DFT results

Formula	System	Method	Remark	log10 of the net turnover frequency in s⁻¹ at 150 °C, neglecting competing reactions	log10 of the net turnover frequency in s⁻¹ at 250 °C, neglecting competing reactions	log10 of the net turnover frequency in s⁻¹ at 350 °C, neglecting competing reactions
amorphous SiO₂ surface bearing 4.1 OH groups per nm²	reaction [C4H9O3P]H* + Mo(NtBu)2(NMe2)2 → [C4H9O3P]Mo(NtBu)2(NMe2)* + HNMe2 (Mo(NtBu)2(NMe2)2 = bis(tert-butylimido)bis(dimethylamido)molybdenum) at a full inhibitor layer of butylphosphonic acid (bound by BuPO3H2 + OH* → PC4H10O3* + H2O; 3.4 per nm²), 1.45 nm² supercell, gas pressure 10 Pa	transition-state theory on optB88-vdW//r2SCAN+rVV10	not checked against measurements; from a constrained structure, not a true saddle; one patch of a glass that a learned potential made; the slab has a lower form; with estimated vibrations	4.1	3.6	2.1
amorphous Si₃N₄ with 4.3 NH₂ and 4.3 NH per 100 Å² of surface	reaction [CHO2]* + Ru(EtCp)2 → EtCp* + [CHO2]Ru(EtCp) (Ru(EtCp)2 = bis(ethylcyclopentadienyl)ruthenium) at a full inhibitor layer of HCOOH (bound by HCOOH + NH2* → CHO2* + NH3; 4.3 per nm²), 1.16 nm² supercell, gas pressure 10 Pa	transition-state theory on HSE06-D3(BJ)//r2SCAN+rVV10	not checked against measurements; a higher saddle may lie on the way; from a constrained structure, not a true saddle; its edge-sharing tetrahedra may be unusually reactive; one patch of a glass that a learned potential made; the slab has a lower form; with estimated vibrations	-41.8	-34.1	-28.8